With r2SCAN, we obtain for the Σ37 (743)[-111] symmetric tilt grain boundary in bcc W (remark: may depend on the cell's size) a minimum W–W separation of 2.54 Å.